Task: estimate the CCSD(T)//ωB97X-D3(BJ) result for the gas-phase reaction HF + SiCl(OSiH3)3 → HCl + SiF(OSiH3)3 (second reactant: a molecular model of a chloride; surface modeled: silica) (remark: not checked against measurements).
Answer: activation enthalpy at 298 K relative to the separated reactants on the singlet surface 117.5 kJ mol⁻¹

Task: estimate the PBEsol result for rutile TiO2 with 1 Ti replaced by Zn and 1 oxygen vacancy in a supercell of 8 formula units (lowest-energy config. found, zero-stress cell, s.g. Cm, ideal-rutile axes a ≤ b, monodomain, const. strain, 0 K) (remark: the same calculation in r2SCAN+rVV10 missed its lab check; the cell is polar, so this may be a frozen ferroelectric's response; undoped rutile TiO2 comes out much too soft).
Answer: isotropic average of the static dielectric tensor 82.1, εa(0) 69.1, static relative permittivity along the b axis 69.1 and c-axis static κ 108

Task: estimate the ωB97M-V/SMD//B3LYP-D4 result for HF2⁻-induced Ge–Ge cleavage of GeH2F-GeH3 in water (cluster model for Ge) (explicit solvation by 3 further H2O, 1 mol dm⁻³ etchant, by an associative mechanism) (remark: this method missed its lab check; no saddle was found, so a constrained structure stands in for it).
Answer: ΔE_elec of TS1 (Ge-F formation) vs. separated reactants -17.0 kJ mol⁻¹

Q: What does a collision-limit estimate on PBE0-D3(BJ) give for the gas-phase reaction GaH3(OMe2) → GaH3 + Me2O (remark: not checked against measurements)?
A: The upper limit of log10 k∞ (k∞ in s⁻¹) at 200 °C is 9.9, the upper limit of log10 k∞ (k∞ in s⁻¹) at 300 °C is 11.1 and the upper limit of log10 k∞ (k∞ in s⁻¹) at 400 °C is 11.8.